DFT results

ZnSbAsO6 (P-31c), (0001) surface, ending in half a plane of Zn over 3 O by r2SCAN => E_surf 0.58 J/m2
monoclinic Sr2PdSb2(20-1) surface (C2/m), outermost layer Sb, subsurface Sr by r²SCAN+rVV10 => E_surf 0.57 J/m2
orthorhombic K2SnBi(100) surface (Pbcm), outermost layer Sn, subsurface K by r²SCAN+rVV10 => E_surf 0.39 J/m2
Na2Te (Fm-3m), (331) surface, ending in Na over Te by r²SCAN+rVV10 => E_surf 0.35 J/m2
monoclinic Ni4B3(110) surface (C2/c), outermost layer Ni, subsurface NiB by r2SCAN => E_surf 2.21 J/m2
orthorhombic SmPdGa(100) surface (Pnma), outermost layer Sm, subsurface Ga by r2SCAN => E_surf 1.30 J/m2
orthorhombic Ba2TaO5(001) surface (Pnma), outermost layer Ba, subsurface O by r2SCAN => E_surf 0.52 J/m2
orthorhombic Hf3NiSb7(101) surface (Pnma), outermost layer Sb, subsurface Sb and Sb by r2SCAN => E_surf 0.99 J/m2
Ba3(BO3)As (P63/mmc), (10-13) surface, ending in half a plane of As over BaO3 by r2SCAN => E_surf 0.79 J/m2
orthorhombic Ce4NS3Cl3(110) surface (Cmc21), outermost layer S, subsurface 2 Cl by r2SCAN => E_surf 0.33 J/m2
Ba3CaSb2O9 (C2/c), (001) surface, ending in half a plane of BaO over O and Sb by r2SCAN => E_surf 1.12 J/m2
orthorhombic iridium(III) sulfide (Ir2S3) (Pbcn), (100) surface plane, outermost layer S, subsurface Ir by r2SCAN => E_surf 1.05 J/m2